Task: estimate the r2SCAN meta-GGA result for the Zn-decorated Σ3(112)/[1-10] STGB in fcc-Ir (substituting for Ir, 1.38 solute atoms per nm²).
Answer: d_min(Zn-Ir) 2.67 Å, Bader charge of the Zn solute 0.69 e and additional expansion perpendicular to the boundary plane vs. the clean boundary -0.01 Å